DFT results

[r²SCAN] MgHfZr2 (P4/mmm): calculated band gap with spin-orbit coupling = 0.00 eV
[r²SCAN+rVV10] FeMnSb6 (C2/m): calculated band gap with spin-orbit coupling = 0.00 eV
[r²SCAN] Rh5Pt6Zn (Immm): calculated band gap with spin-orbit coupling = 0.00 eV
[r²SCAN] Sr2Au2Zn (Immm): calculated band gap with spin-orbit coupling = 0.00 eV
[r²SCAN] AlPd4Pt4 (I4/mmm): calculated band gap with spin-orbit coupling = 0.00 eV
[r²SCAN] ScPd4Sn (C2/m): calculated band gap with spin-orbit coupling = 0.00 eV
[r²SCAN+rVV10] KHf2Te4 (C2/m): calculated band gap with spin-orbit coupling = 0.00 eV
[r²SCAN] V5WCr6 (Cmmm): calculated band gap with spin-orbit coupling = 0.00 eV